compound  symmetry  system  functional  remark  result
wurtzite aluminum nitride  -  Ga(Al)–Ti(Al) pair, charge 0, spin 1/2, about C1 symmetry, nucleus: Ga with 4 N at 1.93 to 1.96 Å, part of the defect, 3.19 Å from the atom with the most spin  HSE06  -  net spin on the atom (in its Voronoi cell) 0.008 electrons; net s spin on the atom (in its PAW sphere) 0.003 electrons; net p spin on the atom (in its PAW sphere) 0.004 electrons; net d spin on the atom (in its PAW sphere) 0.001 electrons
CoSi2  Fm-3m  randomly placed Co atoms on Si sites, 5.8 per 100 lattice sites, or 9% of the Si sites, begun with parallel moments  PBEsol  -  root-mean-square displacement of the atoms from their lattice sites 0.02 Å; largest principal strain against the perfect crystal at equal volume (in any cell, uncertain by up to 2 points) 0.3 %
O abstraction from HCOOH* forming CHOH* and O* on Ir(211) functionalized with 1.6 acac per nm²  -  1.82 nm² cell, acac: acetylacetonate  optB88-vdW//rev-vdW-DF2  the same calculation in rev-vdW-DF2 missed its lab check on clean surfaces' barriers; the layer rearranges into a lower form than its reference; the layer has a lower arrangement that the search missed; counts from the reactant's rearranged layer; the top may be too high, as its layer is in a higher form than the reactant's; the search may have missed a lower arrangement of the layer  activation barrier from the adsorbed reactant 0.72 eV
amorphous In-Ga-O with In:Ga = 1:2  -  O atom (bonded to 1 In and 2 Ga at 1.84 to 2.11 Å), quenched, defect-free, sample ID 5  HSE06 on r2SCAN geometries  such values missed their lab check; a learned potential made the glass  quadrupole coupling C_Q of ¹⁷O 4.57 MHz
NiAl (nickel monoaluminide)  No. 221  iron on a nickel site at an antiphase domain boundary lying on (110), R = 1/2[1-11], after in-plane sliding away from the ideal structure  PBEsol on r2SCAN geometries  not checked against measurements; this method finds another magnetic state  segregation energy (on the site nearest the fault plane, negative if bound) 0.200 eV; segregation energy (on the site near the fault that is lowest in r2SCAN, but not in this method, negative if bound) 0.004 eV
β-Si3N4(10-10) with 4.5 NH2 and 4.5 NH per nm²  -  etch step (*N)3Si(NH2) + HF(g) → (*N)2SiF(NH2) + *NH (HF breaking the Si-N back bond), 1.32 nm² cell  transition-state theory on HSE06-D3(BJ)//r2SCAN+rVV10 with a ωB97M-V cluster correction  r2SCAN+rVV10 missed its lab check on barriers; a higher saddle may lie on the way  log10 of the rate of crossing the barrier in s⁻¹ (from the gas at 1 Torr, per free site, 250 °C) -7.3; log10 of the rate of crossing the barrier in s⁻¹ (from the gas at 1 Torr, per free site, 600 °C) -3.3; log10 of the rate constant of crossing the barrier in s⁻¹ (from the adsorbed state, 25 °C) -18.5; log10 of the rate constant of crossing the barrier in s⁻¹ (from the adsorbed state, 250 °C) -5.0; log10 of the rate constant of crossing the barrier in s⁻¹ (from the adsorbed state, 600 °C) 2.1
β-ZrF4(100)  -  ligand transfer F* + Al(C2H5)3 → C2H5* + AlF(C2H5)2, which hands C2H5 to a top Zr atom (originally bonded to 6 F), 1.54 nm² cell  HSE06-D3(BJ)//r2SCAN+rVV10  not checked against measurements; the product has a lower form  reaction energy (from the separated reactants to the separated products) 0.59 eV; desorption energy of the gaseous product 2.35 eV
wurtzite GaN  P63mc  Pd on Ga's site, neutral, 3 unpaired electrons, 1e20 defects/cm³, averaged over directions  HSE06 (partly with r2SCAN force constants) + T-matrix and Boltzmann transport  the same calculation in r2SCAN missed its lab check; leaves out scattering by the defect's spin or reorientation  lattice thermal conductivity at 200 K 194 W/(m K); lattice thermal conductivity at 400 K 100 W/(m K); lattice thermal conductivity at 600 K 70.3 W/(m K)